At the r2SCAN+rVV10 with HSE06 band edges level, cubic RuAl (100)/cubic ZnSe (110) (remark: this method failed a lab check: a barrier's change between two metals on one substrate) shows a φBn of 1.18 eV and a φBp of 1.16 eV.
At the r2SCAN+rVV10 level, Cmcm HfGe2(010) on Fm-3m CdF2(110) shows a minimum interfacial distance of 2.16 angstrom and an interfacial dipole energy of 0.136 eV.
According to DFT (r2SCAN), Pa₂HfSiN₂ (space group No. 194) has an average volume per atom of 15.8 A^3/atom.
At the r2SCAN+rVV10 with HSE06 band edges level, a TiO₂ (100) [P4₂/mnm]/rhombohedral LaAlO₃ (112̄0) stack shows a valence-band edge of the film above that of the substrate of -0.0825 eV and a conduction-band edge of the film above that of the substrate of -1.95 eV.
At the r2SCAN+rVV10 with HSE06 band edges level, P4/mmm TiAl(110) on P42/mnm MgSb2O6(101), fit 3 (remark: this method failed a lab check: a barrier's change between two metals on one substrate) shows a φBn of -0.113 eV and a φBp of 3.39 eV.
According to r2SCAN+rVV10, hexagonal Ti (0001) on a rhombohedral NiTiO₃ (0001) substrate has a minimum interfacial distance of 1.94 angstrom.
At the r2SCAN+rVV10 with HSE06 band edges level, Fm-3m Li2O(111) on 6H SiC(0001)B shows a valence-band edge of the film above that of the substrate of -1.67 eV and a conduction-band edge of the film above that of the substrate of 2.09 eV.
According to HSE06 + SOC, a Ga₀.₀₆₂₅In₀.₉₃₇₅As/In₀.₆₂₅Al₀.₃₇₅As₀.₈₇₅P₀.₁₂₅ heterostructure grown on GaSb(001) has a conduction-band edge of the second layer above that of the first layer of 0.518 eV, a valence-band edge of the first layer above that of the second layer of 0.107 eV, a calculated Eg(first layer) of 0.241 eV and a calculated Eg(second layer) of 0.865 eV.